| compound | symmetry | case | method | density of states within about 0.4 eV of the Fermi level [states/eV per atom] |
|---|---|---|---|---|
| orthorhombic TaNbRu$_{4}$Co$_{2}$ | Pmm2, orthorhombic | Zr atom occupying a Ta lattice site, 1 of 4 replaced | r²SCAN+rVV10 | 1.063 |
| Y3Pt2Zn9 | C2/m | - | BEEF-vdW | 0.486 |
| hexagonal Ti$_{2}$WMoTe$_{8}$ | P$\bar{6}$m2, hexagonal | Ta atom occupying a W lattice site, 1 of 4 replaced | r²SCAN+rVV10 | 0.387 |
| tetragonal VGa$_{3}$ | I4/mmm, tetragonal | Sn atom occupying a Ga lattice site (site 2 of 2), 1 of 27 replaced | HSE06 hybrid DFT | 0.118 |
| trigonal Hf$_{3}$Ti$_{2}$Se$_{9}$Te | P3m1, trigonal | neutral Se vacancy (site 1 of 9), simulation box of 45 atoms | r2SCAN meta-GGA | 0.353 |
| YSc2N3 | P-3m1 | Al substituting for Sc, 1 in 8 | GGA-PBEsol | 0.040 |
| B11 TiAu | P4/nmm, tetragonal | Mg atom occupying a Ti lattice site, 1 of 16 replaced | r²SCAN+SOC | 0.632 |
| orthorhombic Pd$_{8}$InSn$_{2}$ | Immm, orthorhombic | - | rev-vdW-DF2 | 0.344 |